We ran r²SCAN+rVV10 on H-covered cubic TaN(100) at a coverage of 7.8 H atoms/nm², starting from the clean surface (0.77 nm² supercell) (remark: a rebuilt layer, which a real surface needn't reach; from a provisional projection; r2SCAN+rVV10's magnetism here may be an artefact; the starting surface has a lower form) and found that its mean H-Ta ICOHP (added H bonded to 2 Ta) is -2.51 eV and its mean H-Ta bond order ICOBI (added H bonded to 2 Ta) is 0.37.